Computed values

Q: What does DD-PBE0 on HSE06 geometries give for Ge on Si's site next to a vacancy of C in 4H-SiC (P63mc) (4H polytype, charge +1, spin 1/2, on the hexagonal site of Si and the quasi-cubic site of C, about Cs symmetry)?
A: The total carbon spin population is 0.30 electrons, the total germanium spin population is 0.14 electrons and the total silicon spin population is 0.56 electrons.